[PBEsol] NiCo7 (Pmm2, No. 25), +0.75% biaxial strain in the (001) plane: average DOS within approximately ±0.2 eV of the Fermi level = 0.840 states/eV per atom, spin polarization near the Fermi level = -61.29 %, highest spin magnetic moment among all atomic sites = 1.598 μB, strain energy E_s = 1.571 meV per atom, ⟨σ_∥⟩ (tension positive) = 3.150 GPa